At the r²SCAN level, Zr5Pt3 (P63/mcm, No. 193) shows a density of 10.87 g/cm3, a decomposition energy ΔEd (compound minus competing phases) of 17 meV/atom, a cohesive energy of 6.58 eV/atom and a density of states at the Fermi level of 0.97 per eV per atom.

At the r²SCAN level, α-silver gallium oxide (R-3m, No. 166) shows a density of 7.27 g/cm3, a decomposition energy ΔEd (compound minus competing phases) of -63 meV/atom and a cohesive energy of 4.27 eV/atom.

At the r2SCAN+rVV10 level, TlTbCl4 (C2/c, No. 15) shows a density of 4.32 g/cm3 and a decomposition energy ΔEd (compound minus competing phases) of 75 meV/atom.

At the rev-vdW-DF2 level, Rb2OsO2F4 (C2/m, No. 12) shows a density of 5.26 g/cm3 and a decomposition energy ΔEd (compound minus competing phases) of -26 meV/atom.

At the r²SCAN level, Li3Al2 (R-3m, No. 166) shows a density of 1.54 g/cm3, a decomposition energy ΔEd (compound minus competing phases) of -8 meV/atom, a cohesive energy of 2.58 eV/atom and a density of states at the Fermi level of 0.18 per eV per atom.

At the r²SCAN level, Ti6IrGa (Pm-3, No. 200) shows a density of 7.14 g/cm3, a decomposition energy ΔEd (compound minus competing phases) of 9 meV/atom, a cohesive energy of 5.23 eV/atom and a density of states at the Fermi level of 0.65 per eV per atom.

At the r2SCAN+rVV10 level, TlPb3Se4 (Pm-3m) shows a density of 8.33 g/cm3, a decomposition energy ΔEd (compound minus competing phases) of 18 meV/atom, a cohesive energy of 3.38 eV/atom and a density of states at the Fermi level of 0.25 per eV per atom.

At the r²SCAN level, Sb3Te2 (R-3m) shows a density of 6.43 g/cm3, a decomposition energy ΔEd (compound minus competing phases) of 43 meV/atom, a cohesive energy of 2.48 eV/atom and a density of states at the Fermi level of 0.50 per eV per atom.

According to r²SCAN, Pr2Ir3Si5 (Ibam, No. 72) has a density of 9.59 g/cm3, a decomposition energy ΔEd (compound minus competing phases) of -25 meV/atom and a density of states at the Fermi level of 0.33 per eV per atom.

At the r²SCAN level, marcasite-type ruthenium diarsenide (Pnnm, No. 58) shows a density of 8.24 g/cm3, a decomposition energy ΔEd (compound minus competing phases) of -139 meV/atom and a cohesive energy of 4.46 eV/atom. Measurements on it find a density of 8.25 g/cm³ (marcasite, from X-ray cell).

According to r²SCAN, Zr2NbGe2 (P4/mbm, No. 127) has a density of 7.55 g/cm3, a decomposition energy ΔEd (compound minus competing phases) of 17 meV/atom, a cohesive energy of 5.94 eV/atom and a density of states at the Fermi level of 0.38 per eV per atom.

At the r²SCAN level, BaY2Te4 (Pnma, No. 62) shows a density of 5.44 g/cm3, a decomposition energy ΔEd (compound minus competing phases) of -33 meV/atom and a cohesive energy of 4.62 eV/atom.